{"formula": "tetragonal VMo2B2(1 0 1) surface", "sg": "#127", "case": "8.2 Å thin film", "xc": "HSE06", "workfunction [eV]": 3.81}
{"formula": "hexagonal Nb3Hf3GeSi2", "sg": "#189", "xc": "r2SCAN", "unit-cell edge length a [Å]": 7.147, "unit-cell parameter c [Å]": 3.628, "volumetric mass density [g/cm3]": 9.757, "avg. NN distance rNN [Å]": 2.691, "average distance d_avg from Hf to the 12 nearest atoms [Å]": 2.969}
{"formula": "orthorhombic MgZr3Pt2PdAl2(1 1 0) surface", "sg": "#38", "case": "5.2 Å thin film", "xc": "optPBE-vdW", "remark": "doubtful: it includes the strain energy of another functional's geometry", "E_surf [J/m2]": 1.79}
{"formula": "NbNiB2", "sg": "Pnma", "case": "(001) surface, 12.2 Å film", "xc": "r2SCAN+rVV10", "E_surf [J/m2]": 3.44}
{"formula": "monoclinic CoCu7Al2", "sg": "#6", "xc": "PET-OMat-S (machine-learned potential)", "polycrystalline transverse sound velocity [km/s]": 2.448, "Debye characteristic temperature from elastic data [K]": 354.4}
{"formula": "double perovskite Sr2InReO6(0 1 0) surface", "case": "8.6 Å thin film", "xc": "HSE06", "largest on-site spin moment [Bohr magnetons]": 1.085}
{"formula": "trigonal CoNi3Cu2(11-20) surface", "sg": "#156", "case": "7.4 Å thin film", "xc": "r2SCAN+rVV10", "calculated bandgap energy [eV]": 0.00}
{"formula": "monoclinic HfMoSn3Se10", "sg": "#8", "case": "ultrathin sheet, 1 ML", "xc": "rev-vdW-DF2", "energy of cleavage [J/m2]": 0.35}